PBEsol ΔSCF on r²SCAN+rVV10 geometries run on bare NiSi (010) substrate (Pnma axes, b < a, c), surface Si atom (bonded to 6 Ni and Si, and to Hf of the adsorbate; 1.4 Å below the adsorbate-free surface's top heavy atom) beside intact adsorbed HfI4, coverage 0.89 per nm² (remark: its lab check passed, but had no case like this; the thin slab distorts; the surface is metastable, as it has a lower form; partly dissociated, with a bond stretched by over 18%; at best metastable, as a reacted form is lower) finished: binding energy of the Si 2p3/2 photoemission line (zero at the Fermi level, calibrated using one measured line) = 99.76 eV, Si 2p3/2 core-level shift with respect to the substrate line = -0.01 eV
r²SCAN+rVV10 run on isolated slab with 3 metal-atom layers built from bulk non-polar Pbcn ZrO2 in the (111) orientation, indexed on a 5.0 × 5.6 × 5.2 Å cell, bare (remark: not checked against measurements; the Pbcn crystal isn't quite a minimum; it may have no barrier to the lower form; only metastable) finished: average Bader charge per cation in cation layer 1 from the higher-E_vac surface = 2.63 e, average Bader charge per cation in cation layer 2 from the higher-E_vac surface = 2.68 e, average Bader charge per cation in cation layer 3 from the higher-E_vac surface = 2.62 e
r²SCAN with HSE06 band edges run on Y3Al5O12 garnet, interstitial Ag (Ag_i) (remark: a lower state may be missing; the guest may have taken a host atom's site; a further charge may be stable) finished: lowest stable net charge = -1 e
r2SCAN run on zinc-blende SiGe (F-43m), Ir on Si's site, an ordered alloy, net spin 1 μB at charge 0 and 0 μB at charge -1 (remark: the same atoms are lower as another defect; the spin is unsure; the carrier changes its orbital on the way; from an extrapolated curve; such barriers missed their lab check, and real ones can be far lower) finished: classical hole trapping barrier from configuration-coordinate potential energy curves, defect charge -1 before capture = 0.61 eV
LAK on r²SCAN geometries run on amorphous In-Ga-Zn-O (In:Ga:Zn = 1:3:6), Ga atom (bonded to 5 O at 1.82 to 2.07 Å), defect-free, quenched sample 6 (remark: such values missed their lab check; a learned potential made the glass) finished: quadrupole interaction constant C_Q of the ⁷¹Ga nucleus = -22.6 MHz
r2SCAN run on BN (F-43m), C on B's site next to Mg on B's site, in its lowest form at each charge (remark: not checked against measurements) finished: relaxation volume in charge state 0 = 8.7 Å³, minimum dE_f/dε over defect orientations for biaxial tensile strain in the (001) plane, charge state 0 = -361 meV/%, upper bound over defect orientations of the formation energy change per unit tensile biaxial strain in the (001) plane, defect charge 0 = -321 meV/%, dE_f/dε for uniaxial stress ∥ [110] (ε > 0 in tension, q = 0, min. over orientations) = -198 meV/%, maximum ∂E_form/∂ε over orientations, uniaxial tension along [110] with lateral relaxation, charge state 0 = -156 meV/%
harmonic transition-state theory on rev-vdW-DF2 run on the reaction N2O* → N2* + O* on Ru(0001) precovered with 1.9 chd per nm², 1.59 nm² cell, chd: 1,3-cyclohexadiene (remark: this method missed its lab check on clean surfaces' barriers) finished: log10 k_fwd (s⁻¹) at 200 °C = 11.2, log10 k_fwd (s⁻¹) at 300 °C = 11.5, log10 k_fwd (s⁻¹) at 400 °C = 11.8, log₁₀(k_−1/s⁻¹), reverse step, per site with θ = 1 for each reacting adsorbate, T = 300 °C = -12.0, common logarithm of the reaction probability per surface collision from the gas phase at 300 °C, layer blocking not included = 0.0
rev-vdW-DF2 run on reaction Mo(N(CH3)2)4* → Mo(N(CH3)2)3* + N(CH3)2* on Mo/Si-terminated tetragonal MoSi2(110) finished: transition-state Mo–N bond length for the bond being broken = 3.86 angstrom, modulus of the imaginary harmonic frequency of the transition structure on a rigid slab = 205 1/cm, q_Bader(ads) at the TS = -0.49 e, zero-point energy correction to the forward activation energy = -0.05 eV
r²SCAN+rVV10 run on β-Si3N4(0001) surface terminated with 6.0 NH2 and 6.0 NH per nm², band of the wag of NH2 bonded to Hf (mixed with the torsion of NH2 bonded to Hf; the lower in wavenumber of 2 such; one mode per cell) at the reacting site after the step N-Hf(NH2)(NMe2)2* + NH3 → N-Hf(NH2)2(NMe2)* + HNMe2 (earlier: Hf(NMe2)4 binds at N-H and loses NMe2 as HNMe2, then NH3 replaces the grafted group's NMe2 with NH2, releasing HNMe2), 1.5 nm² cell (remark: not checked against measurements; the product may have lower forms; less sure, as it couples to atoms that were held) finished: infrared intensity I⊥ (per cell, field perpendicular to the surface plane) = 1.7 km/mol
HSE06 at r²SCAN's lattice run on 3C-SiC (F-43m), vacancy of Si next to interstitial H, 3C polytype, charge -1, C3v symmetry, local vibrational mode: the highest of 2, mainly a stretch of C-H finished: mode frequency (harmonic) = 3025 1/cm
LAK on r²SCAN geometries run on non-crystalline In-Zn oxide of metal composition In:Zn = 1:5, O atom (bonded to 1 In and 3 Zn; to 4 Zn without the defect; 2.52 Å from the defect) at interstitial H (charge -1; as H on metal; nearest metals Zn at 1.7 Å, Zn at 1.7 Å, Zn at 1.9 Å, Zn at 3.1 Å and Zn at 3.2 Å) (remark: such values missed their lab check; a learned potential made the glass; usually not the lowest form at this charge; the sign means little, as η is near 1) finished: ¹⁷O C_Q = -3.42 MHz
r²SCAN+rVV10//rev-vdW-DF2 run on Ru(CO)4 adsorbed on Ru/Si-terminated CsCl-type RuSi(110) precovered with 3.1 N(CH3)2 per nm², 0.97 nm² cell (remark: the same calculation in rev-vdW-DF2 missed its lab check on clean surfaces; the surface itself rearranges) finished: adsorption energy E_ads (negative = bound) = -3.81 eV
r²SCAN + defect scattering theory run on Al2Ca (Fd-3m), defect pair of interstitial O and an Al-site vacancy (O_i–V_Al) (remark: not checked against measurements) finished: residual resistivity per atomic percent in the dilute limit = 25.6 μΩ cm per at.%
HSE06 run on As vacancy near the Al2O3/GaAs(001) interface with As termination, 3.6 Å into the GaAs from interface 1, the upper As-terminated (001) face of GaAs against Al2O3, at a site bonded to 4 Ga (remark: one site in one model; a metastable level; this method missed its lab check; includes rebonding) finished: Franck–Condon (vertical) charge transition level, +3 → +2, above the GaAs valence band edge = 0.66 eV, lattice relaxation energy following the vertical +3 → +2 transition = 0.43 eV, Franck–Condon (vertical) charge transition level, +2 → +3, above the GaAs valence band edge = -0.28 eV, lattice relaxation energy following the vertical +2 → +3 transition = 0.51 eV, mass-weighted displacement ΔQ between charge states +3 and +2 = 8.0 amu^½ Å
r²SCAN+rVV10//rev-vdW-DF2 run on reaction SiH2Cl2* → SiHCl2* + H* on Ni-terminated δ-Ni2Si(100) (axes b < a < c) precovered with 2.9 PF3 per nm², 1.05 nm² cell (remark: not checked against measurements; the layer rearranges into a higher form than its reference, and a lower one may exist; it may split as it lands) finished: energy of reaction with all species adsorbed separately = -0.52 eV
r²SCAN with half a core hole run on amorphous In-Ga oxide (In:Ga = 1:5), O atom (of those within 4 Å) whose 1s level changes most at an O vacancy (charge 0) (remark: such values missed their lab check; a learned potential made the glass; some sites include a lasting rearrangement of the glass) finished: 1σ(ΔE_centroid) for O K-edge absorption over 32 sites = 0.28 eV, averaged shift in the mean absorption energy of the O K edge relative to the same atom without the defect, 4 sites bonded to 2 Ga = -0.21 eV, averaged shift in the mean absorption energy of the O K edge relative to the same atom without the defect, 15 sites bonded to 3 Ga = -0.10 eV, mean O K-edge XAS centroid shift for the 11 sites bonded to 1 In and 2 Ga, relative to the same atom in the defect-free structure = -0.08 eV
ωB97M-V//ωB97X-D3(BJ) run on gas-phase ion-pair formation e⁻ + Se(NMe2) → Se⁻ + NMe2⁺ (rearranged) + e⁻ (remark: not checked against measurements) finished: thermochemical reaction threshold ΔE(0 K) = 6.22 eV
LDA run on La/P co-substituted Hf0.5Zr0.5O2 (monoclinic, P21/c) with cation fractions of 3.12% and 3.12%, respectively, stress-free, one quasi-random Hf15Zr15LaPO64 cell (remark: not checked against measurements) finished: smallest pseudocubic lattice constant = 5.102 angstrom, intermediate pseudocubic lattice parameter = 5.148 angstrom, longest pseudocubic lattice constant = 5.258 angstrom
r2SCAN run on Ni3Si (Pm-3m), substitutional Zn impurity at the Si site (Zn_Si) finished: Bader charge on Zn = 0.33 e, Zn magnetic moment = 0.02 Bohr magnetons, trace of the relaxation volume tensor = 2.3 Å³, closest Zn-Ni contact = 2.49 angstrom
r2SCAN run on non-crystalline In-Zn oxide of metal composition In:Zn = 1:1, O atom (bonded to 2 In and 2 Zn; 3.87 Å from the defect) at an O vacancy with one H 3.4 Å away (charge -1; as H on metal; the missing O was bonded to 3 In and 1 Zn; the metals nearest to the vacant site are Zn at 1.6 Å, In at 1.9 Å, In at 1.9 Å, In at 2.8 Å and In at 3.4 Å) (remark: not checked against measurements; a learned potential made the glass; it may ionize in a larger cell; metals trap two of the electrons, and in HSE06 such forms are almost never as stable as charge +1; without the cell's charged background, about 0.2 eV higher per unit of positive charge; with the core hole its sign may differ) finished: initial-state chemical shift of the O 1s binding energy from its mean in the defect-free film = 0.20 eV, initial-state oxygen 1s core-electron binding energy minus that of the same atom without the defect = -0.03 eV
HISS run on molecule of N2 occupying an interstice in an amorphous oxide of In and Ga in the atomic ratio 2:1 (remark: a learned potential made the glass; not checked against measurements; a lower hop is often missed; one hop doesn't show how mobile it is) finished: σ of the lowest single-hop migration energy Em of N2 over void-adjacent sites (q = 0) = 0.66 eV
DD-r²SCAN run on ZnTe, substitutional Ge impurity at the Zn site (Ge_Zn), net spin 1 μB at charge +1 and 0 μB at charge 0 finished: mass-weighted displacement ΔQ between charge states +1 and 0 = 3.06 amu^½ Å, largest atom displacement on changing charge state, +1/0 = 0.11 angstrom
RPBE//rev-vdW-DF2 run on the reaction Mo(CH3NCH2)* → Mo* + CH3NCH2* on Si-terminated Mo5Si3(110) finished: Ea from the adsorbed reactant = 1.52 eV
PBEsol run on α-cristobalite SiO2(101) with 4.9 single silanols per nm², band of the Si-O stretch of O bonded to Hf and Si (mixed with the Hf-O stretch of O bonded to Hf and Si; one mode per cell) at the reacting site before the step O-HfCl3* + glycol → O-HfCl2(OCH2CH2OH)* + HCl (earlier: HfCl4 binds at O-H and loses Cl as HCl), 1.6 nm² cell (remark: such values missed their lab check in r2SCAN+rVV10) finished: harmonic normal-mode frequency = 1010 1/cm